{"formula": "monoclinic Zn2K2O3", "sg": "P2_1/c", "xc": "r²SCAN", "electron mass (along b) [m_e]": 0.28, "electron mass (at 11° from [10−1]) [m_e]": 0.29, "electron mass (at 6° from [101]) [m_e]": 0.33}
{"formula": "Ca11Al14O32", "sg": "C2", "xc": "r²SCAN", "electron mass (at 17° from c) [m_e]": 0.54, "electron mass (along b) [m_e]": 0.56, "electron mass (at 17° from the normal to the bc plane) [m_e]": 0.57}
{"formula": "rhombohedral ErLiSeS", "sg": "R3m", "xc": "r²SCAN", "electron mass (in the ab plane) [m_e]": 0.42, "electron mass (along c) [m_e]": 0.56}
{"formula": "trigonal Ag2KRb3H6", "sg": "P-3m1", "xc": "r²SCAN", "electron mass (in the ab plane) [m_e]": 1.1, "electron mass (along c) [m_e]": 3.1}